When ZrTi₂Co₉ (R-3m, rhombohedral) is calculated with r²SCAN, the states at the Fermi level per eV per atom of its element (Zr 4d) is 0.74, the states at the Fermi level per eV per atom of its element (Ti 3d) is 0.88 and the states at the Fermi level per eV per atom of its element (Co 3d) is 0.97.
When Sr₄Ag₃In (Pmm2, orthorhombic) is calculated with r²SCAN, the states at the Fermi level per eV per atom of its element (Sr 4d) is 0.68, the states at the Fermi level per eV per atom of its element (Ag 4d) is 0.027, the states at the Fermi level per eV per atom of its element (In 5s) is 0.021 and the states at the Fermi level per eV per atom of its element (In 5p) is 1.17.
When Ta₄Mn₂Si₅ (Ibam, orthorhombic) is calculated with r²SCAN, the states at the Fermi level per eV per atom of its element (Ta 5d) is 0.57, the states at the Fermi level per eV per atom of its element (Mn 3d) is 0.53 and the states at the Fermi level per eV per atom of its element (Si 3p) is 0.095.
When Y₃BBi (Cmmm, orthorhombic) is calculated with r2SCAN+rVV10, the states at the Fermi level per eV per atom of its element (Y 4d) is 0.57, the states at the Fermi level per eV per atom of its element (B 2p) is 0.15, the states at the Fermi level per eV per atom of its element (Bi 6s) is 0.012 and the states at the Fermi level per eV per atom of its element (Bi 6p) is 0.060.